DFT results

We ran PW91 on a Sn atom occupying an Al lattice site (SnAl) (site 2 of 4) in triclinic GaAl₂P₃ (P1) (1 in 8) (remark: doubtful: it includes the strain energy of another functional's geometry) and found that its ΔE_sub is 2.1 eV.